Simulation summary

[rev-vdW-DF2] reaction Ir(C2H4)2(acac)(g) + 47/2 H2O2(g) → Ir(s) + 9 CO2(g) + 31 H2O(g), acac: acetylacetonate (remark: this method missed its lab check, putting depositions too far uphill): electronic reaction energy ΔEr = -73.52 eV, reaction free energy ΔG(T = 200 °C, pi = 1 bar for each gas) = -84.04 eV, reaction free energy ΔG(T = 300 °C, pi = 1 bar for each gas) = -86.11 eV, reaction free energy ΔG(T = 400 °C, pi = 1 bar for each gas) = -88.13 eV
[optB88-vdW//rev-vdW-DF2] MoF6(g) + 3/2 CH3OH(g) → Mo(s) + 3/2 CO(g) + 6 HF(g) (remark: this method missed its lab check, putting depositions too far uphill): electronic reaction energy ΔEr = 4.10 eV, reaction free energy ΔG(T = 200 °C, pi = 1 bar for each gas) = 0.46 eV, reaction free energy ΔG(T = 300 °C, pi = 1 bar for each gas) = -0.24 eV, reaction free energy ΔG(T = 400 °C, pi = 1 bar for each gas) = -0.93 eV
[RPBE//rev-vdW-DF2] reaction 3 Ir(CH2CHCH2)(CO)3(g) + 5 SiH3CH3(g) → Ir3Si5(s) + 3 CH3CHCH2(g) + 5/2 C2H4(g) + 9 CO(g) + 17/2 H2(g) (remark: this method missed its lab check, putting depositions too far uphill): electronic reaction energy ΔEr = 3.43 eV, reaction free energy ΔG(T = 200 °C, pi = 1 bar for each gas) = -6.51 eV, reaction free energy ΔG(T = 300 °C, pi = 1 bar for each gas) = -8.36 eV, reaction free energy ΔG(T = 400 °C, pi = 1 bar for each gas) = -10.21 eV
[r²SCAN+rVV10//rev-vdW-DF2] reaction Mo((CH3)3CN)2(N(CH3)2)2(g) + 2 SiH3CH3(g) → MoSi2(s) + 2 CH3C(CH2)CH3(g) + 2 CH3NCH2(g) + 2 HCN(g) + 7 H2(g) (remark: this method missed its lab check, putting depositions too far uphill): electronic reaction energy ΔEr = 7.20 eV, reaction free energy ΔG(T = 200 °C, pi = 1 bar for each gas) = -0.44 eV, reaction free energy ΔG(T = 300 °C, pi = 1 bar for each gas) = -1.77 eV, reaction free energy ΔG(T = 400 °C, pi = 1 bar for each gas) = -3.11 eV
[optB88-vdW//rev-vdW-DF2] reaction Co(CO)3(NO)(g) + Si2H6(g) → CoSi2(s) + 3 CO(g) + 1/2 H2(g) + NH3(g) + H2O(g) (remark: this method missed its lab check, putting depositions too far uphill): electronic reaction energy ΔEr = -1.94 eV, reaction free energy ΔG(T = 200 °C, pi = 1 bar for each gas) = -3.79 eV, reaction free energy ΔG(T = 300 °C, pi = 1 bar for each gas) = -4.21 eV, reaction free energy ΔG(T = 400 °C, pi = 1 bar for each gas) = -4.62 eV
[rev-vdW-DF2] reaction Rh(EtCp)(cod)(g) + 39/2 H2(g) → Rh(s) + 15 CH4(g), cod: 1,5-cyclooctadiene (remark: this method missed its lab check, putting depositions too far uphill): electronic reaction energy ΔEr = -15.00 eV, reaction free energy ΔG(T = 200 °C, pi = 1 bar for each gas) = -10.27 eV, reaction free energy ΔG(T = 300 °C, pi = 1 bar for each gas) = -9.85 eV, reaction free energy ΔG(T = 400 °C, pi = 1 bar for each gas) = -9.37 eV
[optB88-vdW//rev-vdW-DF2] reaction Ru(dmbd)(CO)3(g) + 15 O3(g) → Ru(s) + 9 CO2(g) + 5 H2(g) + 15 O2(g), dmbd: 2,3-dimethylbutadiene (remark: this method missed its lab check, putting depositions too far uphill): electronic reaction energy ΔEr = -50.25 eV, reaction free energy ΔG(T = 200 °C, pi = 1 bar for each gas) = -59.01 eV, reaction free energy ΔG(T = 300 °C, pi = 1 bar for each gas) = -60.71 eV, reaction free energy ΔG(T = 400 °C, pi = 1 bar for each gas) = -62.39 eV
[RPBE//rev-vdW-DF2] reaction Co(CH2CHCH2)(CO)3(g) + 2 Al(CH3)2Cl(g) → CoAl(s) + Al(CH3)Cl2(g) + CH3CHCH2(g) + 3/2 C2H4(g) + 3 CO(g) + H2(g) (remark: this method missed its lab check, putting depositions too far uphill): electronic reaction energy ΔEr = 2.17 eV, reaction free energy ΔG(T = 200 °C, pi = 1 bar for each gas) = -0.81 eV, reaction free energy ΔG(T = 300 °C, pi = 1 bar for each gas) = -1.36 eV, reaction free energy ΔG(T = 400 °C, pi = 1 bar for each gas) = -1.90 eV
[optB88-vdW//rev-vdW-DF2] reaction 3 MoBr4(g) + 7/2 SiH2I2(g) → Mo3Si(s) + 5/2 SiBr2(g) + 7 HBr(g) + 7 I(g) (remark: this method missed its lab check, putting depositions too far uphill): electronic reaction energy ΔEr = 13.96 eV, reaction free energy ΔG(T = 200 °C, pi = 1 bar for each gas) = 8.48 eV, reaction free energy ΔG(T = 300 °C, pi = 1 bar for each gas) = 7.38 eV, reaction free energy ΔG(T = 400 °C, pi = 1 bar for each gas) = 6.30 eV
[optB88-vdW//rev-vdW-DF2] the reaction Ni2Si(s) + SiH4(g) → 2 NiSi(s) + 2 H2(g) (remark: not checked against measurements): electronic reaction energy ΔEr = -0.48 eV, reaction free energy ΔG(T = 200 °C, pi = 1 bar for each gas) = -0.97 eV, reaction free energy ΔG(T = 300 °C, pi = 1 bar for each gas) = -1.06 eV, reaction free energy ΔG(T = 400 °C, pi = 1 bar for each gas) = -1.16 eV
[rev-vdW-DF2] overall reaction WCl6(g) + 10 SiH3Cl(g) = WSi2(s) + 8 SiCl2(g) + 15 H2(g) (remark: this method missed its lab check, putting depositions too far uphill): electronic reaction energy ΔEr = 5.89 eV, reaction free energy ΔG(T = 200 °C, pi = 1 bar for each gas) = -2.23 eV, reaction free energy ΔG(T = 300 °C, pi = 1 bar for each gas) = -3.73 eV, reaction free energy ΔG(T = 400 °C, pi = 1 bar for each gas) = -5.25 eV
[optB88-vdW//rev-vdW-DF2] the reaction Ti(C6H6)2(g) + 3 Al(CH3)3(g) → Al3Ti(s) + 7/2 C6H6(g) + 9 H2(g) (remark: this method missed its lab check, putting depositions too far uphill): electronic reaction energy ΔEr = 2.38 eV, reaction free energy ΔG(T = 200 °C, pi = 1 bar for each gas) = -2.47 eV, reaction free energy ΔG(T = 300 °C, pi = 1 bar for each gas) = -3.21 eV, reaction free energy ΔG(T = 400 °C, pi = 1 bar for each gas) = -3.97 eV
[rev-vdW-DF2] reaction Ru(C6H6)(tmm)(g) → Ru(s) + 7 C(s) + 3 CH4(g), tmm: trimethylenemethane (remark: this method missed its lab check, putting depositions too far uphill): electronic reaction energy ΔEr = -5.36 eV, reaction free energy ΔG(T = 200 °C, pi = 1 bar for each gas) = -6.56 eV, reaction free energy ΔG(T = 300 °C, pi = 1 bar for each gas) = -6.78 eV, reaction free energy ΔG(T = 400 °C, pi = 1 bar for each gas) = -6.99 eV
[optB88-vdW//rev-vdW-DF2] reaction Ta(CH3)3Cl2(g) + 2 Si3H8(g) → TaSi2(s) + SiCl2(g) + 3 SiH3CH3(g) + 7/2 H2(g) (remark: this method missed its lab check, putting depositions too far uphill): electronic reaction energy ΔEr = -1.91 eV, reaction free energy ΔG(T = 200 °C, pi = 1 bar for each gas) = -4.20 eV, reaction free energy ΔG(T = 300 °C, pi = 1 bar for each gas) = -4.64 eV, reaction free energy ΔG(T = 400 °C, pi = 1 bar for each gas) = -5.07 eV
[optB88-vdW//rev-vdW-DF2] Pt(PF3)4(g) → Pt(s) + 4 PF3(g) (remark: this method missed its lab check, putting depositions too far uphill): electronic reaction energy ΔEr = 1.62 eV, reaction free energy ΔG(T = 200 °C, pi = 1 bar for each gas) = -0.92 eV, reaction free energy ΔG(T = 300 °C, pi = 1 bar for each gas) = -1.39 eV, reaction free energy ΔG(T = 400 °C, pi = 1 bar for each gas) = -1.86 eV
[r²SCAN+rVV10//rev-vdW-DF2] the reaction TiCl4(g) + 7/3 Al(CH3)3(g) + 7/2 H2(g) → TiAl(s) + 4/3 AlCl3(g) + 7 CH4(g) (remark: this method missed its lab check, putting depositions too far uphill): electronic reaction energy ΔEr = -5.12 eV, reaction free energy ΔG(T = 200 °C, pi = 1 bar for each gas) = -4.79 eV, reaction free energy ΔG(T = 300 °C, pi = 1 bar for each gas) = -4.84 eV, reaction free energy ΔG(T = 400 °C, pi = 1 bar for each gas) = -4.86 eV
[RPBE//rev-vdW-DF2] reaction Ir(acac)(CO)2(g) + SiH2Cl2(g) → IrSi(s) + CH3C(O)CHCCH2(g) + 1/2 CO2(g) + 3/2 CO(g) + 2 HCl(g) + 1/2 H2O(g), acac: acetylacetonate (remark: this method missed its lab check, putting depositions too far uphill): electronic reaction energy ΔEr = 2.56 eV, reaction free energy ΔG(T = 200 °C, pi = 1 bar for each gas) = -0.14 eV, reaction free energy ΔG(T = 300 °C, pi = 1 bar for each gas) = -0.65 eV, reaction free energy ΔG(T = 400 °C, pi = 1 bar for each gas) = -1.16 eV
[rev-vdW-DF2] reaction Ni(tmeda)Cl2(g) + 3/2 Si2H6(g) → NiSi2(s) + tmeda(g) + SiCl2(g) + 9/2 H2(g), tmeda: tetramethylethylenediamine (remark: this method missed its lab check, putting depositions too far uphill): electronic reaction energy ΔEr = -1.15 eV, reaction free energy ΔG(T = 200 °C, pi = 1 bar for each gas) = -3.80 eV, reaction free energy ΔG(T = 300 °C, pi = 1 bar for each gas) = -4.28 eV, reaction free energy ΔG(T = 400 °C, pi = 1 bar for each gas) = -4.77 eV